Calculated properties

formula, space group, case, theory, remark, result
Ga2SSe2, I41md, "Ge substituting for Ga, 1 in 12", HLE16, doubtful, total magnetic moment per cell 1.002 μB
KLaFe₂O₆, P4/mmm, -, DFT (r2SCAN), -, density of states within about 0.4 eV of the Fermi energy 0.177 states/eV per atom; highest spin moment of any atom 3.304 μB
Nb₈Mo, -, "film, in (110) orientation,, slab thickness of about 14 Å", hybrid DFT (HSE06), -, calculated bandgap 0.00 eV
Ru₃PtAl₄, R-3m, -, r²SCAN+SOC, doubtful: it includes the strain energy of another functional's geometry, E_f -0.90 eV atom⁻¹